DFT results

formula & case & functional & remark & net Mo gain per ALD cycle at a substrate temperature of 400 °C [atoms/nm²] \\
\hline
thermal ALD of Mo on Mo(321) from Mo(N(CH3)2)4, then O3 & doses: 10 Pa for 2 s then 100 Pa for 10 s, with 5 s purges & a mean-field microkinetic model on r²SCAN+rVV10//rev-vdW-DF2 (worse than guessing on published processes) & this model missed its lab check; every site acts as a step edge in the model; the model has no sink for the precursor's carbon, so any that stays limits growth; saturation is unsure, as dense layers rebuild the surface; self-limited growth & 1.5 \\